{"compound": "third intermediate in the aqueous cleavage of the Si-Sn bond of SiH2(OH)-SnH3 (a cluster model of SiGeSn) by HF2⁻", "system": "3 further explicit waters, etchant at 1 mol/L, direct path with no adduct; at this point: with the bond broken and a new group on the center", "method": "B3LYP-D4/C-PCM", "internuclear distance of the scissile Si–Sn bond to the leaving group [angstrom]": 5.427}
{"compound": "fourth transition state in the aqueous cleavage of the Si-Sn bond of SiH2(OH)-SnH3 (a cluster model of SiGeSn) by HF2⁻", "system": "3 further explicit waters, etchant at 1 mol/L, direct path with no adduct; at this point: 2 H transfers", "method": "B3LYP-D4/C-PCM", "internuclear distance of the scissile Si–Sn bond to the leaving group [angstrom]": 5.852, "abs(ν_imag) [cm⁻¹]": 1301}
{"compound": "second intermediate in the cleavage of the Si–Sn bond of the SiGeSn cluster model SiH2(OH)-SnH3 by HF2⁻ in aqueous solution", "system": "3 further explicit waters, etchant at 1 mol/L, direct path with no adduct; at this point: with the bond broken and a new group on the center", "method": "B3LYP-D4/C-PCM", "internuclear distance of the scissile Si–Sn bond to the leaving group [angstrom]": 4.909}
{"compound": "first intermediate of Si–Sn bond scission in SiH2(OH)-SnH3 (SiGeSn cluster model) by aqueous HF2⁻", "system": "3 further explicit waters, etchant at 1 mol/L, direct path with no adduct; at this point: with the bond broken and a new group on the center", "method": "B3LYP-D4/C-PCM", "internuclear distance of the scissile Si–Sn bond to the leaving group [angstrom]": 4.472, "Si–F distance to the incoming group [angstrom]": 1.635, "angle between the newly formed bond and the leaving-group bond [degrees]": 169}
{"compound": "first intermediate in the aqueous oxidation of the Si-Sn bond of SiH2(OH)-SnH3 (a cluster model of SiGeSn) by HO2⁻", "system": "3 further explicit waters, etchant at 1 mol/L, multistep oxidation; at this point: adduct", "method": "B3LYP-D4/C-PCM", "internuclear distance of the scissile Si–Sn bond to the leaving group [angstrom]": 2.633}
{"compound": "the first transition state in the aqueous cleavage of the Si-Sn bond of SiH3-SnH3 (a cluster model of SiGeSn) by OH⁻", "system": "3 further explicit waters, etchant at 1 mol/L, associative path; at this point: Si-O forms", "method": "B3LYP-D4/C-PCM", "internuclear distance of the scissile Si–Sn bond to the leaving group [angstrom]": 2.564, "abs(ν_imag) [cm⁻¹]": 116, "Si···O distance for the bond being formed [angstrom]": 2.413, "∠(incoming group···central atom–leaving group) [degrees]": 80}
{"compound": "the first intermediate in the aqueous cleavage of the Si-Sn bond of SiH3-SnH3 (a cluster model of SiGeSn) by OH⁻", "system": "3 further explicit waters, etchant at 1 mol/L, associative path; at this point: adduct", "method": "B3LYP-D4/C-PCM", "internuclear distance of the scissile Si–Sn bond to the leaving group [angstrom]": 2.619, "Si–O distance to the incoming group [angstrom]": 1.898, "angle between the newly formed bond and the leaving-group bond [degrees]": 86}
{"compound": "the second intermediate in the aqueous cleavage of the Si-Sn bond of Si(OH)3-SnH3 (a cluster model of SiGeSn) by water", "system": "3 further explicit waters, in pure water, associative path; at this point: with the bond broken and a new group on the center", "method": "B3LYP-D4/C-PCM", "internuclear distance of the scissile Si–Sn bond to the leaving group [angstrom]": 4.247}